Calculated properties

We ran r²SCAN on orthorhombic Sr₂Cu₂Al in Immm (element: Ga) and found that its theoretical Eg (Ga-filled) is 0.00 eV.